Computed values

Compound	Space group	Functional	Result
orthorhombic Hf₂TiNi₂	#71	DFT (r2SCAN)	N(E_F) with SOC 0.96 per eV per atom; cohesive energy E_c including the spin-orbit interaction 5.50 eV/atom
tetragonal LuIn₂Sn	#123	DFT (r2SCAN)	N(E_F) with SOC 0.44 per eV per atom
monoclinic CoRh₃Pt₂	#12	DFT (r2SCAN)	N(E_F) with SOC 1.18 per eV per atom; cohesive energy E_c including the spin-orbit interaction 5.13 eV/atom
monoclinic Hf₄In₅Ga₂	#10	DFT (r2SCAN)	N(E_F) with SOC 0.35 per eV per atom
Sr2PtZn	Amm2	DFT (r2SCAN)	N(E_F) with SOC 0.54 per eV per atom
WCr2Pt8	Immm	DFT (r2SCAN)	N(E_F) with SOC 0.52 per eV per atom; cohesive energy E_c including the spin-orbit interaction 5.32 eV/atom
tetragonal Sc₄HfRu₅	#123	DFT (r2SCAN)	N(E_F) with SOC 0.61 per eV per atom; cohesive energy E_c including the spin-orbit interaction 5.90 eV/atom
orthorhombic PtZnSi	#62	DFT (r2SCAN)	N(E_F) with SOC 0.21 per eV per atom; cohesive energy E_c including the spin-orbit interaction 4.23 eV/atom
monoclinic Pd₆AuSb₂	#12	DFT (r2SCAN)	N(E_F) with SOC 0.43 per eV per atom
cubic ScIrPtAl	#216	DFT (r2SCAN)	N(E_F) with SOC 0.58 per eV per atom; cohesive energy E_c including the spin-orbit interaction 5.83 eV/atom
MgCu4Au5	P4/mmm	DFT (r2SCAN)	N(E_F) with SOC 0.28 per eV per atom
tetragonal Sc₅AuAl₄	#123	DFT (r2SCAN)	N(E_F) with SOC 0.49 per eV per atom
La6PtSe3S2	C2/m	r2SCAN+rVV10	N(E_F) with SOC 0.45 per eV per atom
rhombohedral InSnSb₂	#166	r2SCAN+rVV10	N(E_F) with SOC 0.56 per eV per atom
monoclinic Mg₅In₁₂Sn₂	#12	DFT (r2SCAN)	N(E_F) with SOC 0.40 per eV per atom
rhombohedral Na₂TlIn₆	#166	DFT (r2SCAN)	N(E_F) with SOC 0.40 per eV per atom
monoclinic MnPd₈Pt₂	#12	DFT (r2SCAN)	N(E_F) with SOC 1.20 per eV per atom
Hf2MnRh	Fm-3m	DFT (r2SCAN)	N(E_F) with SOC 0.21 per eV per atom; cohesive energy E_c including the spin-orbit interaction 5.63 eV/atom
tetragonal Hf₂Ni₉Cu	#123	DFT (r2SCAN)	N(E_F) with SOC 0.56 per eV per atom; cohesive energy E_c including the spin-orbit interaction 5.04 eV/atom
cubic ScAuZnAl	#216	DFT (r2SCAN)	N(E_F) with SOC 0.27 per eV per atom
Ni3AuSb8	R-3	DFT (r2SCAN)	N(E_F) with SOC 0.33 per eV per atom
Ni2FeTe6	C2/m	r2SCAN+rVV10	N(E_F) with SOC 0.42 per eV per atom
tetragonal Na₅Au₃	#140	DFT (r2SCAN)	N(E_F) with SOC 0.30 per eV per atom
tetragonal SrSn₂Sb	#123	r2SCAN+rVV10	N(E_F) with SOC 0.56 per eV per atom
orthorhombic TaV₃Mn₄	#47	DFT (r2SCAN)	N(E_F) with SOC 0.56 per eV per atom; cohesive energy E_c including the spin-orbit interaction 4.44 eV/atom
orthorhombic LaYPtGa	#38	DFT (r2SCAN)	N(E_F) with SOC 0.65 per eV per atom
Fe2HfAl	Fm-3m	DFT (r2SCAN)	N(E_F) with SOC 0.91 per eV per atom; cohesive energy E_c including the spin-orbit interaction 4.88 eV/atom
orthorhombic HfZrCo	#69	DFT (r2SCAN)	N(E_F) with SOC 0.74 per eV per atom; cohesive energy E_c including the spin-orbit interaction 5.61 eV/atom
orthorhombic Pd₄SnSb	#62	DFT (r2SCAN)	N(E_F) with SOC 0.25 per eV per atom
Sc4Ir3In	P4/mmm	DFT (r2SCAN)	N(E_F) with SOC 0.45 per eV per atom
Y2Pt3Ga5	Cmc21	DFT (r2SCAN)	N(E_F) with SOC 0.40 per eV per atom
Ba2In7Sn	P-4m2	DFT (r2SCAN)	N(E_F) with SOC 0.27 per eV per atom